DFT results

With ωB97M-V//r2SCAN+rVV10, we obtain for the reaction Mo(cht)(CO)2* + H2 → Mo(cht)(CO)(H2)* + CO (with further changes of bonds) on Mo(cht)(CO)$_2$*-decorated amorphous HfO$_2$ (6.7 OH per nm²), made by Mo(cht)(CO)$_3$ → Mo(cht)(CO)$_2$* + CO (1.19 nm² supercell) (remark: not checked against measurements; one patch of a glass that a learned potential made; the precursor's own reaction is doubtful; the reference surface relaxed to a lower form; the surface rearranged as it relaxed) a ΔE$_r$ for forming the adsorbed products from the non-interacting reactants of 0.93 eV.